- the reaction Rh(acac)(cod)* → Rh(cod)* + acac* on Rh(111), acac: acetylacetonate, cod: 1,5-cyclooctadiene: r²SCAN+rVV10//rev-vdW-DF2 (remark: the same calculation in rev-vdW-DF2 missed its lab check; the slab's lower magnetic state isn't used) activation barrier from the adsorbed reactant 0.48 eV, energy of the transition state relative to the gas-phase reactant -2.90 eV
- decomposition of surface-bound Mo(CH2CHCHCH2) to surface-bound Mo(CH2CHCCH2) and hydrogen adatom on Mo(110): rev-vdW-DF2 (remark: this method missed its lab check) activation barrier from the adsorbed reactant 0.90 eV